{"compound": "4-atom Cu cluster on the bare ZrN(100) surface", "system": "minimum-energy surface-parallel geometry", "method": "r2SCAN+rVV10", "remark": "the flat form isn't level", "minimum Cu-Cu interatomic distance in the cluster [Å]": 2.34, "shortest interatomic distance to N in the surface [Å]": 1.94, "net Bader charge of the cluster [e]": -1.22, "m_s of the cluster (Hirshfeld, net) [μB]": 0.0, "binding energy of the cluster to the surface, relative to the free cluster in the same frozen geometry (positive if bound) [eV]": 6.36}
{"compound": "a 5-atom Cu cluster on bare monoclinic ZrO2(-111)", "system": "lowest heaped or upright form", "method": "r2SCAN+rVV10", "minimum Cu-Cu interatomic distance in the cluster [Å]": 2.25, "shortest interatomic distance to O in the surface [Å]": 1.86, "net Bader charge of the cluster [e]": 0.19, "m_s of the cluster (Hirshfeld, net) [μB]": 0.7, "binding energy of the cluster to the surface, relative to the free cluster in the same frozen geometry (positive if bound) [eV]": 5.12}
{"compound": "Cu_3 on the (101) surface of α-cristobalite SiO2 bearing 4.9 Cl atoms per nm²", "system": "lowest-energy non-flat-lying structure", "method": "r2SCAN+rVV10", "minimum Cu-Cu interatomic distance in the cluster [Å]": 2.25, "shortest interatomic distance to Cl in the surface [Å]": 2.25, "net Bader charge of the cluster [e]": 0.05, "m_s of the cluster (Hirshfeld, net) [μB]": 0.7, "binding energy of the cluster to the surface, relative to the free cluster in the same frozen geometry (positive if bound) [eV]": 1.29}
{"compound": "Cu6 cluster on Cu(100)", "system": "minimum-energy surface-parallel geometry", "method": "r2SCAN+rVV10", "minimum Cu-Cu interatomic distance in the cluster [Å]": 2.46, "shortest interatomic distance to Cu in the surface [Å]": 2.40, "net Bader charge of the cluster [e]": -0.12, "m_s of the cluster (Hirshfeld, net) [μB]": 0.0, "binding energy of the cluster to the surface, relative to the free cluster in the same frozen geometry (positive if bound) [eV]": 12.64}